{"compound": "Te2As2Se", "space_group": "R-3m", "system": "sheet, 2 layers", "method": "mTASK", "E_vac − E_CBM [eV]": 3.50}
{"compound": "CaO", "space_group": "P63/mmc", "system": "(10-11) slab, 8.3 Å thick layer", "method": "LDA", "E_vac − E_CBM [eV]": 3.30, "observed": "CaO (Fm-3m): electron affinity = 1 eV"}
{"compound": "MgBeSe2", "space_group": "P3m1", "system": "(11-20) surface, 9.7 Å film", "method": "PBE0@PBE", "E_vac − E_CBM [eV]": 2.17}
{"compound": "Cd2S2SeSn", "space_group": "P3m1", "system": "(11-20) slab, 9.9 Å thick layer", "method": "HSE06", "E_vac − E_CBM [eV]": 4.01}
{"compound": "Br6LiRb2Rh", "space_group": "P-3m1", "system": "(10-10) slab, 18.9 Å thick layer", "method": "HSE06", "E_vac − E_CBM [eV]": 3.28}
{"compound": "CoTeBr", "space_group": "C2/m", "system": "sheet, 2 layers", "method": "rVV10", "E_vac − E_CBM [eV]": 4.68}
{"compound": "Ir2Sb2TaY", "space_group": "Pmn21", "system": "(110) slab, 12.0 Å thick layer", "method": "HSE06", "E_vac − E_CBM [eV]": 3.50}
{"compound": "BiCsSr", "space_group": "P4/nmm", "system": "(101) slab, 9.6 Å thick layer", "method": "r2SCAN", "E_vac − E_CBM [eV]": 1.58}
{"compound": "BaISbSr", "space_group": "R3m", "system": "(11-20) slab, 4.9 Å thick layer", "method": "LDA", "E_vac − E_CBM [eV]": 1.70}
{"compound": "Rb2CdZn2O4", "space_group": "C2/m", "system": "(110) surface, 6.5 Å film", "method": "r2SCAN+D4", "E_vac − E_CBM [eV]": 2.10}
{"compound": "MgS2", "space_group": "Pa-3", "system": "(001) slab, 15.2 Å thick layer", "method": "mTASK", "E_vac − E_CBM [eV]": 2.07}
{"compound": "Cs2AgCuBr6", "space_group": "I4/mmm", "system": "(100) surface, 7.4 Å film", "method": "r2SCAN", "E_vac − E_CBM [eV]": 5.73}
{"compound": "Ge2Si", "space_group": "P21", "system": "(100) slab, H-terminated 11.7 Å slab", "method": "PBEsol", "E_vac − E_CBM [eV]": 3.88}
{"compound": "GaIn2Se2Te", "system": "2D sheet", "method": "HSE06", "remark": "doubtful", "E_vac − E_CBM [eV]": 3.78}
{"compound": "LaSe2", "space_group": "P21/c", "system": "(001) surface, 12.6 Å film", "method": "r2SCAN", "E_vac − E_CBM [eV]": 3.49}
{"compound": "Na3S4Ta", "space_group": "I-42m", "system": "(100) slab, 12.3 Å thick layer", "method": "r2SCAN", "E_vac − E_CBM [eV]": 3.20}
{"compound": "ordered Hg0.8Zn0.2S", "space_group": "I-4m2", "system": "(100) slab, 8.1 Å thick layer", "method": "HSE06", "E_vac − E_CBM [eV]": 4.34}
{"compound": "CdISb", "space_group": "P21/m", "system": "2D sheet, 1L", "method": "HISS+SOC", "E_vac − E_CBM [eV]": 4.58}
{"compound": "AuCsSeTe2", "space_group": "C2/c", "system": "(100) slab, 9.7 Å thick layer", "method": "LDA", "E_vac − E_CBM [eV]": 4.15}
{"compound": "HgZn4S2Te3", "space_group": "Cm", "system": "(010) surface, 4.1 Å film", "method": "HISS+SOC", "E_vac − E_CBM [eV]": 2.97}
{"compound": "CLiNS", "space_group": "Pnma", "system": "(010) slab, 3.6 Å thick layer", "method": "vdW-DF3-opt2", "E_vac − E_CBM [eV]": 2.15}
{"compound": "B2Ba2CoO6", "space_group": "C2/m", "system": "(100) slab, 4.2 Å thick layer", "method": "HSE06", "remark": "not the ground state", "E_vac − E_CBM [eV]": 0.84}
{"compound": "S4SnTe", "space_group": "C2/m", "system": "2D sheet, 2-layer stack", "method": "LDA", "E_vac − E_CBM [eV]": 5.33}
{"compound": "CsMgBi", "space_group": "P4/nmm", "system": "(100) surface, 7.5 Å film", "method": "HSE06", "E_vac − E_CBM [eV]": 2.60}